formula & symmetry & functional & remark & result \\
\hline
MgTeO4 & P21/c & r2SCANh & - & formation energy -1.8 eV/atom \\
V2MgO5 & Cmcm & r²SCAN & - & magnetic moment 0.0 μB/atom \\
melilite-type Be2Tm2GeO7 & - & HSE06 & 4f levels left out & theoretical least direct gap 6.27 eV; theoretical band gap with spin-orbit coupling 6.25 eV \\
Sn2V & Fddd & PBEsol & - & shear modulus 58 GPa; Young's modulus 148 GPa \\